Calculated properties

compound; space group; system; functional; remark; result
amorphous HfO2 loaded with 5.0 nm⁻² HBr, starting from the bare surface; -; recoil ejection of H2O from the surface, single trajectory, recoil energy 4.162 eV, whole H2O group kicked along the outward surface normal, 1 O–Hf bond to the surface, group's O atom 3.60 Å below the topmost atom, 1.19 nm² cell, 0 K; r²SCAN molecular dynamics; "may be off, as the trajectory didn't conserve energy well; a learned potential made the glass"; "net rise of the H2O over the first 146.87 fs 3.51 Å; net rise of the H2O over the first 177.6 fs 4.02 Å; net rise of the H2O over the first 207.6 fs 4.51 Å; net rise of the H2O over the first 236.1 fs 5.01 Å"
Hf atom inserted into amorphous Si3N4; -; cell average, taking the minimum-energy configuration from each cell; HSE06 on r²SCAN geometries; "not checked against measurements; a learned potential made the glass; the guest binds to a flaw of the glass in some cells"; "transition level (2+/4+) above Ev 1.35 eV; transition level (0/2+) above Ev 1.75 eV"
polar o-ZrO2 co-doped on the cation sublattice with Ba (3.12%) and Nb (6.25%); -; zero stress, single Zr29Nb2BaO64 SQS, homogeneous polarization switching via the tetragonal phase; HSE06 on r²SCAN+rVV10 geometries; not checked against measurements; ferroelectric switching barrier 33.3 meV per formula unit
bixbyite yttria; -; pair made of a F dopant on an O site and a N dopant on an O site, charge -1, spin 1/2, about C1 symmetry, nucleus: N with 4 Y at 2.22 to 2.29 Å, part of the defect, 4.83 Å from the atom with the most spin; r²SCAN on HSE06 geometries; this charge is never the stable one; "CQ(¹⁴N) -0.58 MHz; local spin population from Voronoi analysis 0.000 electrons"
B substituting for Si at the coincidence interface of tetragonal MoSi2(110) with Ti-terminated TiN(111); -; substitutional solute on the Si sublattice at 0.5 Å from the interfacial plane, 0.71 nm² per solute, 4:9 supercell matching, rotation 0.1°, in-plane strain in TiN of 0.9% and 0.6%; r2SCAN; "not checked against measurements; an idealized interface, with no sites tried inside the TiN"; segregation energy relative to a substitutional site in bulk MoSi2 (negative = favorable segregation) -0.47 eV
silicon (Si); -; pair made of B on a lattice site and Pt on a lattice site, total magnetization (μB): 1 for q = 0, 0 for q = -1; DD-r²SCAN; -; "mass-weighted displacement ΔQ between charge states 0 and -1 1.19 amu^½ Å; largest atomic displacement between the 0 and -1 charge states 0.07 Å"
reaction Ir(MeCp)(cod)* → Ir(cyclo[C(CH2)CHCHCHCH])(cod)* + H* on Ir(211); -; cod: 1,5-cyclooctadiene; rev-vdW-DF2; "this method missed its lab check; an adsorbate's ring lies on the surface, and has nearly left its metal"; activation energy from the adsorbed reactant 0.50 eV
ordered Sc0.125Al0.875N; #8; interstitial P atom, ordered alloy, elemental reference states for all atomic chemical potentials; HSE06; "a lower state may be missing; not checked against measurements"; "defect formation energy at mid-gap 5.63 eV; ground-state defect charge for EF − EV = Eg/2 0.00 e; defect formation energy of the +3 charge state for EF at the valence band edge -1.52 eV; defect formation energy of the 0 charge state for EF at the valence band edge 5.63 eV"
diffusion of the interstitial C along the coincidence interface of C54 TiSi2(001) with two sheets of graphene; -; matched at 1:4 surface cells, rotated by 0.1°, graphene strained by -2.8% and -3.4%, with a the shortest axis and c the longest; RPBE+D4; "the same calculation in r2SCAN missed its lab check; an idealized interface; some host atoms leave their sites in the lowest form; its electronic state is unsure; its dispersion energy is unsure"; E_segr vs the same defect in bulk TiSi2 (<0 = bound) -1.46 eV
reaction Ni(tmeda)Cl* + Al(C2H5)3Cl* → Ni(tmeda)(C2H5)Cl* + Al(C2H5)2Cl* on Al-terminated NiAl(100); -; tmeda: tetramethylethylenediamine; optB88-vdW//rev-vdW-DF2; "this method puts whole depositions too far uphill; a bond is so stretched that an adsorbate may be little more than its pieces; a pose with a barely broken bond is lower"; energy of reaction with all species adsorbed separately 1.72 eV
OH-terminated amorphous Al2O3 (7.2 OH nm⁻²); -; "band of the O-H stretch of hydrogen-bonded OH bonded to two Al (the higher in wavenumber of 2 such; one mode per cell) at the reacting site before the step O-H* + HfCl4 → O-HfCl3* + HCl, simulation cell of 1.1 nm²"; PBEsol; "such values missed their lab check in r2SCAN+rVV10; one small patch, and a learned potential made the glass; other bonds also changed, which the equation doesn't show"; band position (harmonic approximation) 3333 cm⁻¹
the reaction Ni(CH2CHCH2)(Cp)* → Ni(CH2CHCH2)* + (Cp)* on Ni/Si-terminated NiSi(111) precovered with 2.6 Si per nm²; -; 1.16 nm² cell; rev-vdW-DF2; "this method missed its lab check on clean surfaces' barriers; DFT didn't follow the whole path"; activation energy from the adsorbed reactant 0.91 eV
non-polar orthorhombic (Pbcn) HfO2 with Sn on 6.25% of the cation sites; -; clamped to the polar phase's (001) plane at 0% biaxial strain, in its own lowest orientation, one quasi-random Hf30Sn2O64 cell; HSE06 on r²SCAN+rVV10 geometries; not checked against measurements; "shift of the highest occupied level from its position in the polar Pca2_1 film, using anion alignment -0.30 eV; lowest unoccupied level relative to that of the polar Pca21 film, aligned at the anions 0.04 eV"
interfacial Al at coincident Ir(111)/Ti(0001); -; preferred site, one solute per 1.02 nm², interface cell of 16:13 surface cells, relative rotation 13.9°, strain applied to Ti 2.7% and 2.7%; r2SCAN; "an idealized interface, with no sites tried inside the Ti; the interface's composition is only metastable; a lower structure may exist"; "distance between the aluminum solute and its closest iridium neighbor 2.70 Å; Al solute charge from Bader analysis 2.26 e; Hirshfeld magnetic moment on the Al solute atom 0.00 μ_B; Voronoi atomic volume of segregated Al 14.4 Å3"
In vacancy near the In-terminated InAs(001)/HfO2 interface; -; 6.7 Å into the InAs from interface 2, the lower cation-terminated (001) face of InAs against HfO2, at a site bonded to 4 As; HSE06; "one site in one model; the defect moves or rebonds away from this site; this method missed its lab check"; isotropic 115In hyperfine splitting constant of the atom bearing the most spin density, in the +2 charge state 2929.2 MHz
reaction HfCl4* + SiI3* → HfCl3* + SiClI3* on Si-terminated HfSi(210) (axes b < c < a); -; -; r²SCAN+rVV10//rev-vdW-DF2; "the same calculation in rev-vdW-DF2 missed its lab check; an adsorbate has partly split; close to its periodic image, so may depend on the cell's size; the barrier may be too low, as DFT didn't follow the whole path; a much lower path may exist"; energy barrier measured from the isolated adsorbed reactants 1.79 eV